{"formula": "YFe2O5", "sg": "P21/c", "xc": "r2SCAN+U", "largest local moment [μB]": 3.79, "saturation magnetization [T]": 0.00}